DFT results

r2SCAN, calibrated run on trigonal IrPtFeTe5 (P3m1), element: Fe finished: Fe-57 chemical isomer shift = 0.33 mm/s